formula & system & functional & Sr-O distance (center to ligand) [Å] & O-Sr-O angle [degrees] \\
\hline
gaseous Sr(O2CH)⁺ & singlet, cation of: (formato)strontium & ωB97X-D3(BJ) & 2.315 & 57 \\